Computed values

monoclinic hafnium oxide, point defect Re_Hf, M_tot = 2 μ_B at q = -1, M_tot = 3 μ_B at q = -2
functional: r2SCAN meta-GGA
remark: a lower electronic state was found; one charge is never the lowest (negative U); the spin is unsure; from an extrapolated curve; such values missed their lab check
energy released on relaxing charge state -2 from the equilibrium geometry of charge state -1 to its own: 2.60 eV